First-principles data

YFe2GeSi (I4mm) was studied in HSE12s (remark: doubtful: the cell isn't fully relaxed), where its computed bandgap equals 0.0 eV.